LAK on r²SCAN geometries predicts that a Ga atom (bonded to 4 O; 3.05 Å from the defect) at an O vacancy (charge +2; the missing O was bonded to 2 Ga and 1 Zn; nearest metals Zn at 2.8 Å, Ga at 3.0 Å, Ga at 3.1 Å, Ga at 3.1 Å and Zn at 3.1 Å) in low-density a-InGaZnO4 (ρ = 5.24 g/cm³) (remark: such values missed their lab check; a learned potential made the glass; includes a lasting rearrangement of the glass) has a C_Q (e²qQ/h) of ⁷¹Ga of -21.1 MHz.
LAK on r²SCAN geometries predicts that a Ga atom (bonded to 4 O; 2.61 Å from the defect) at an O vacancy holding one H (charge +1; as H on metal; the missing O was bonded to 3 Ga; nearest metals Ga at 1.8 Å, Ga at 1.8 Å, Ga at 2.6 Å, Ga at 3.1 Å and Ga at 3.4 Å) in amorphous Ga2O3 (remark: such values missed their lab check; a learned potential made the glass) has a C_Q (e²qQ/h) of ⁷¹Ga of -27.7 MHz.
HSE06 on r²SCAN geometries predicts that a Ga atom (bonded to 4 O; 3.44 Å from the defect) at an O vacancy holding one H (charge -1; as H on metal; the missing O was bonded to 1 In, 1 Ga and 1 Zn; nearest metals Zn at 1.8 Å, In at 2.3 Å, Ga at 2.8 Å, Zn at 3.2 Å and Ga at 3.5 Å) in amorphous In-Ga-Zn oxide (In:Ga:Zn = 1:3:2) (remark: such values missed their lab check; a learned potential made the glass; metals trap two of the electrons, and in HSE06 such forms are almost never as stable as charge +1; includes a lasting rearrangement of the glass; the sign means little, as η is near 1) has a C_Q (e²qQ/h) of ⁷¹Ga of 6.3 MHz.